magnesium aluminium oxide spinel, Na atom occupying an Al lattice site | DD-RSH-CAM | distance from the Na atom to its nearest neighbour, O (charge +1) 2.10 Å | displacement of the Na atom from the lattice site (charge +1) 0.06 Å